When a neutral Ag vacancy in Rb2AgBr3Cl (Amm2) (28-atom cell) is calculated with PBEsol, the density of states N(E) averaged over approximately EF ± 0.4 eV is 0.431 states/eV per atom.